First-principles data

Crystal & Symmetry & Method & Remark & Formation energy per atom [eV per atom] \\
\hline
Ta6NiAs2 & P-62m & DFT (PBEsol) & - & -0.3 \\
Ca2HfBiO6 & C2/m & DFT (PBEsol) & - & -2.6 \\
Co7Ge3Si & P-6m2 & DFT (PBEsol) & - & -0.2 \\
Rb2Cu2HfTe4 & C2/m & PET-OMat-S (machine-learned potential) & - & -0.7 \\
NbPd3Ge2 & P63/mmc & MACE-MPA-0 (machine-learned potential) & - & -0.4 \\
Cu2Ag & I4/mmm & DFT (PBEsol) & - & 0.1 \\
LiSn2Cl5 & P1 & DFT (PBEsol) & - & -1.2 \\
C28H26Sn2 & P-1 & r2SCAN+D3(BJ) & - & 0.0 \\
Ni2MnFe & Pmm2 & DFT (PBEsol) & - & 0.0 \\
CsRb3Pb2Sb4 & Amm2 & SCAN & doubtful: it includes the strain energy of another functional's geometry & -0.4 \\
Fe4Ni2GaSn & P-4m2 & r2SCAN meta-GGA & doubtful: it includes the strain energy of another functional's geometry & -0.1 \\
Zr4CrMn3 & P4/mmm & PET-OMat-S (machine-learned potential) & - & 0.0 \\
C16H28N2O2Zn & C2 & DFT-LDA & doubtful: the cell isn't fully relaxed & -0.3 \\
Zr2TaTe6 & C2/m & r2SCAN+rVV10 & - & -0.8 \\
SnZnSe2 & I-42d & optB86b-vdW & - & -0.4 \\
Zr5GaCd2 & I4/mcm & DFT (PBEsol) & - & -0.2 \\
Ag8Pb & I4/mmm & vdW-DF2 & - & 0.0 \\
Fr2KScCl6 & Fm-3m & DFT (PBEsol) & - & -2.1 \\
CoPtNi2Si4 & Pm & PET-OMat-S (machine-learned potential) & - & -0.5 \\
MgRuCo2C & P4/mmm & DFT (PBEsol) & - & 0.0 \\
RuWPtAl & F-43m & RPA@PBEsol & doubtful: it includes the strain energy of another functional's geometry & 0.0 \\
Sr2ZnF6 & I4/mmm & DFT-LDA & - & -3.8 \\
Cs3FeO4 & I4/mmm & SCAN+rVV10 & - & -1.5 \\
KCuBi2O2Se2 & P-4m2 & DFT (PBEsol) & - & -0.6 \\